MnCo₂Sn₃ (Cmmm), biaxially strained by +2% in the (100) plane
functional: LDA
calculated band gap: 0.00 eV

Pt₃Se₄S₂ (C2/m)
functional: optB88-vdW
calculated band gap: 0.00 eV